Computed values

Calculations on a Ru atom (bonded to 4 O) of intact adsorbed RuO4 on (2×2)-O/Ru(0001) (0.25 ML, hcp hollow) (coverage 0.99 per nm²) with RPBE ΔSCF on r2SCAN+rVV10 geometries (remark: its lab check passed, but had no case like this; partly dissociated, with a bond stretched by over 18%; at best metastable, as a reacted form is lower; less sure for a transition metal in a compound) yield a Ru 3d5/2 BE (vs. E$_F$, one-point calibration to experiment) of 281.18 eV and a Ru 3d5/2 binding energy shift relative to the substrate peak of 1.19 eV.